Simulation summary

[HSE06-D3(BJ)//r2SCAN+rVV10] 2×1-reconstructed Si(001), otherwise Cl-terminated, reaction SiH2Cl2(g) → SiH2Cl* + Cl* (dissociative adsorption) at the two atoms of one dimer (bare Si and bare Si), 2.36 nm² simulation cell (remark: not checked against measurements): pre-reaction adsorption energy, negative when bound = -0.83 eV, ΔE_rxn from the separated reactants to the product = -2.45 eV
[HSE06 hybrid DFT] Pb2ZrTiO6 in R3m, No. 160, ruthenium incorporated on the titanium sublattice (RuTi), each chemical potential set to the energy per atom of the pure element (remark: a hybrid suits this metal reservoir poorly; not checked against measurements): defect formation enthalpy with the Fermi energy at midgap = 6.83 eV, stable charge state q at midgap E_F = 0.00 e, formation energy in the +3 charge state with the Fermi level at the valence band maximum = 5.19 eV, formation energy in the +2 charge state with the Fermi level at the valence band maximum = 5.20 eV, formation energy in the +1 charge state with the Fermi level at the valence band maximum = 5.33 eV, formation energy in the 0 charge state with the Fermi level at the valence band maximum = 6.83 eV
[LAK on r2SCAN geometries] non-crystalline In–Ga–Zn oxide with [In]:[Ga]:[Zn] = 4:1:1, O atom (bonded to 4 In at 2.06 to 2.27 Å), melt-quench model no. 2, without defects (remark: such values missed their lab check; a learned potential made the glass): electric quadrupole coupling constant C_Q of the O-17 nucleus = -1.74 MHz
[r2SCAN+rVV10] planar-constrained hexagonal h-AlN with 33.3% of the cations replaced by Ga, stress-free, Al32Ga16N48 SQS supercell, one configuration: mean Bader net atomic charge on aluminum = 2.52 e, mean Bader net atomic charge on gallium = 1.73 e, mean Bader net atomic charge on nitrogen = -2.26 e
[CCSD(T)//ωB97X-D3(BJ)] O⁻ + FeBr⁺ ion-pair channel of gas-phase FeOBr under electron impact (remark: not checked against measurements; some of this molecule's thresholds have a large triples correction): thermodynamic threshold energy at 0 K = 11.34 eV
[one-shot HSE06 on r2SCAN+rVV10 orbitals and geometries] free-standing wz-ZnO(11-20) (bulk space group P6_3mc, thickness of 10 cation layers), -2% in-plane biaxial strain, unpassivated (remark: not checked against measurements): surface formation energy (mean of both faces, relative to the equally strained crystal) = 1.10 J m-2, energy relative to the bulk wurtzite (P63mc) phase without strain = 209.4 meV per cation, energy of the equally strained crystal that it was cut from relative to the bulk wurtzite (P63mc) phase without strain = 17.0 meV per cation
[PBEsol at r2SCAN's lattice] baddeleyite-type HfO2, nitrogen incorporated on the oxygen sublattice next to titanium incorporated on the hafnium sublattice (NO–TiHf), charge +3, at a 3-fold site of O, C1 symmetry, local vibrational mode: the only one (remark: its lab check passed, but had no case like this; the structure may be metastable in r2SCAN): harmonic wavenumber = 924 cm^-1
[r2SCAN+rVV10//rev-vdW-DF2] *CCHCHCHC → *CCHCHCC + *H on the Al/Rh-terminated RhAl(110) facet (remark: the same calculation in rev-vdW-DF2 missed its lab check): activation energy from the adsorbed reactant = 1.78 eV
[LAK + Boltzmann transport with a constant mean free path] SrAu2In2 in Pnma, No. 62, r2SCAN-optimized geometry with lattice parameters b < a < c (remark: not checked against measurements): orbital MR (B ⊥ I, Bλ = 100 T nm, three-axis average) = 5.6 %, orbital MR (B ⊥ I, Bλ = 1000 T nm, three-axis average) = 110 %, longitudinal orbital magnetoresistance Δρ/ρ at Bℓ = 100 T nm, averaged over three axes = 2.6 %, longitudinal orbital magnetoresistance Δρ/ρ at Bℓ = 1000 T nm, averaged over three axes = 34 %
[RPBE//rev-vdW-DF2] reaction H2* → 2 H* on Al/Sc-terminated Al3Sc(111) precovered with 13.8 Al per nm², periodic surface cell of 1.16 square nanometres (remark: only an estimate, as no saddle converged): activation energy from the adsorbed reactant = 0.88 eV, reverse activation energy relative to the separately adsorbed products = 0.53 eV, transition-state energy referenced to the vapor-phase reactant = 0.89 eV
[r2SCAN + SOC + a Boltzmann size-effect model] D022 NbPd3 in I4/mmm, averaged over orientations, single crystal with fully diffuse surfaces (remark: not checked against measurements; its bulk resistivity comes from a calculation that missed its lab check): resistivity of a 5 nm wide square wire at 295 K = 44.2 micro-ohm cm, resistivity of a 10 nm wide square wire at 295 K = 29.1 micro-ohm cm, resistivity of a 20 nm wide square wire at 295 K = 21.4 micro-ohm cm, resistivity of a 50 nm wide square wire at 295 K = 16.8 micro-ohm cm
[r2SCAN meta-GGA] wurtzite AlN with 25% Sc on the cation sublattice, (0001) film, equibiaxial strain -1%, one SQS realization, cell contents Al36Sc12N48 (remark: not checked against measurements): c-axis longitudinal acoustic velocity with piezoelectric stiffening = 9.59 km s⁻¹
[ωB97X-D3(BJ)] gaseous SiEtCl2⁺, singlet, cation of: dichloro(ethyl)silicon: ZPE correction = 1.905 eV
[DFT-LDA] tetragonal P42/nmc phase of ZrO2 with Ca on 3.12% of the cation sublattice, 1.56% of O sites vacant for charge compensation and a further 3.12% vacant without compensation, stress-free, Zr31CaO61 SQS supercell, one configuration (remark: not checked against measurements): mean optical dielectric constant = 6.18
[RPBE//rev-vdW-DF2] AlHBr2 on Mo(110) (remark: the same calculation in rev-vdW-DF2 missed its lab check; some starts fell apart, so it may be short-lived): adsorption energy E_ads (negative = bound) = -1.96 eV, E_form (ref. Al(s), HBr(g), H2(g)) = -3.59 eV
[ωB97X-D3(BJ)] gaseous RuCp(dmpd)⁺, doublet, cation of: (cyclopentadienyl)(2,4-dimethylpentadienyl)ruthenium: Hirshfeld atomic charge of Ru = 0.48 e, Cp ligand charge (Hirshfeld) = 0.22 e, Hirshfeld charge on the 2,4-dimethylpentadienyl ligand = 0.30 e, net Hirshfeld spin population at the Ru site = 0.74, Hirshfeld ρ_spin(Cp) = 0.09, Hirshfeld spin population on the 2,4-dimethylpentadienyl ligand = 0.18